Simulation summary

| Crystal | Space group | Case | Method | Remark | Result |
|---|---|---|---|---|---|
| CePdP | P63/mmc | - | DFT (PBEsol) | - | near-Fermi-level density of states (DOS, window half-width ≈ 0.2 eV) 2.697 states/eV per atom; spin polarization ratio near the Fermi energy 75.44 %; maximum spin magnetic moment on a single atom 0.738 μ_B |
| MgAlGaSnAs4 | I-4 | at 1 GPa | N12 | - | min. optical phonon freq. at Γ (imag. as negative) 72.13 cm-1 |
| YPtAuAg | I-4m2 | +1% uniaxial strain along [001] | DFT-LDA | - | atomic volume 17.7 A^3/atom |
| CdCo3O4 | R-3m | - | WC | not the ground state | near-Fermi-level density of states (DOS, window half-width ≈ 0.2 eV) 1.186 states/eV per atom; spin polarization ratio near the Fermi energy -82.38 %; maximum spin magnetic moment on a single atom 2.550 μ_B |